First-principles data

Within PBEsol, the (001) surface of La5Pt2 (C2/c) (10.8 Å film) is found to have a work function of 3.08 eV.
A Co_{Al} center (site 2 of 2) in scandium indium aluminum nitride Sc3In3Al2N8 (P3m1) (1/4 substitution) was studied in PBEsol, where its net spin moment of the cell equals 4 μB and its largest spin moment on one atom equals 2.484 μB.
Within r2SCAN+rVV10, the cobalt nickel germanide CoNiGe4 (Fmmm) is found to have a density of states within about 0.4 eV of the Fermi level of 0.358 states/eV per atom.
Within r2SCAN, the zirconium zinc sulfide Zr4Zn2S (C2/m) is found to have a computed band gap of 0.00 eV.
Within rMS-RPBEl, a neutral N_{i} center in Mg2MnAu9 intermetallic (P4/mmm) (24 atoms/cell) is found to have a density of states within about 0.4 eV of the Fermi level of 0.314 states/eV per atom, a spin polarisation near the Fermi level of -10.93 %, a net spin moment of the cell of 9.279 μB and a largest spin moment on one atom of 4.269 μB.
The (100) face of scandium cobalt tin germanide ScCo4Sn2Ge4 (I-42m) (slab thickness = 9.7 Å) was studied in HSEsol, where its density of states within about 0.2 eV of the Fermi level equals 0.206 states/eV per atom.
A Cd_{Ag} center in Au3Ag2In3 intermetallic (P63/mcm) (1/8 substitution) was studied in PET-OMat-S (machine-learned potential), where its substitution energy equals -0.09 eV.
The (11-20) surface of Co3NiCu3 (R3m) (6.2 Å film) was studied in PBEsol, where its computed band gap equals 0.00 eV.
A neutral Rh-on-Hf antisite in HfRhNiSn (F-43m) (32-atom cell, from the pure elements) was studied in r2SCAN, where its defect formation energy equals 2.05 eV.
A Co_{Fe} center (site 1 of 2) in iron aluminum germanide Fe6AlGe (P-6m2) (1/18 substitution) was studied in HSE06, where its density of states within about 0.4 eV of the Fermi level equals 0.375 states/eV per atom, its spin polarisation near the Fermi level equals -33.44 %, its net spin moment of the cell equals 48.31 μB and its largest spin moment on one atom equals 2.964 μB.
Within HISS, a Cr_{Fe} center in lithium iron bromide Li2FeBr4 (Cmmm) (1/4 substitution) (remark: doubtful) is found to have a computed widest gap near the Fermi level of 3.752 eV and a computed gap between filled and empty levels of 3.752 eV.
The (11-20) face of BaSrPt intermetallic (P3m1) (slab thickness = 6.6 Å) was studied in PBEsol, where its density of states within about 0.2 eV of the Fermi level equals 0.433 states/eV per atom.